{"formula": "monoclinic ZrPtSSe3", "sg": "#8", "case": "ultrathin sheet, 1 layer", "xc": "LDA+SOC", "remark": "doubtful", "ionisation energy [eV]": 5.50}
{"formula": "hexagonal Fr3OI", "sg": "#194", "case": "(10-10) slab, 21.1 Å film", "xc": "TM", "ionisation energy [eV]": 3.17}
{"formula": "Rb4SSe", "sg": "R-3m", "case": "(11-20) surface, 5.5 Å film", "xc": "PBEsol+D3(BJ)", "ionisation energy [eV]": 3.13}
{"formula": "orthorhombic LaCN2F", "sg": "#63", "case": "(100) slab, 3.8 Å film", "xc": "r2SCAN+SOC", "ionisation energy [eV]": 6.48}
{"formula": "Ga4AlN2P3", "sg": "R3m", "case": "(11-20) surface, 5.4 Å film", "xc": "GGA-PBEsol", "ionisation energy [eV]": 5.31}
{"formula": "orthorhombic Cu2O", "sg": "#63", "case": "(100) slab, 11.0 Å film", "xc": "GGA-PBEsol", "ionisation energy [eV]": 5.31, "experimental value": "Cu2O (Pn-3m): ionisation energy = 5.4 eV"}
{"formula": "rhombohedral SrBi2O4", "sg": "#166", "case": "ultrathin sheet, 1 layer", "xc": "HSE06+D3", "ionisation energy [eV]": 4.99}
{"formula": "BaAu2GeTe4", "sg": "I222", "case": "(010) surface, 15.9 Å film", "xc": "HSE", "ionisation energy [eV]": 5.69}
{"formula": "rhombohedral KBiTe2", "sg": "#166", "case": "(10-10) slab, 7.8 Å film", "xc": "mTASK", "ionisation energy [eV]": 3.81}
{"formula": "tetragonal In2Se5", "sg": "#87", "case": "(100) slab, 10.9 Å film", "xc": "MS0", "ionisation energy [eV]": 6.19}
{"formula": "Ba2Zr3O8", "sg": "C2/m", "case": "(110) surface, 11.5 Å film", "xc": "r2SCAN+rVV10", "ionisation energy [eV]": 5.25}
{"formula": "orthorhombic SrCuS2", "sg": "#63", "case": "(001) slab, 9.0 Å film", "xc": "HSE", "ionisation energy [eV]": 5.47}
{"formula": "tetragonal K3OBr", "sg": "#127", "case": "(100) slab, 14.5 Å film", "xc": "HSE", "ionisation energy [eV]": 2.24}
{"formula": "trigonal La2SnI2", "sg": "#164", "case": "ultrathin sheet, 1 layer", "xc": "HSEsol", "ionisation energy [eV]": 4.74}
{"formula": "monoclinic Nb2Sn3S7Se3", "sg": "#8", "case": "ultrathin sheet, 1 layer", "xc": "HISS", "remark": "doubtful: this k-mesh is coarse for a metal", "ionisation energy [eV]": 5.97}
{"formula": "LaAgSeTe", "sg": "R-3m", "case": "(11-20) surface, 9.5 Å film", "xc": "LDA", "ionisation energy [eV]": 4.87}